{"compound": "orthorhombic bismuth tantalate", "space_group": "Cmmm", "method": "PBEsol", "energy of formation [eV/atom]": -2.16}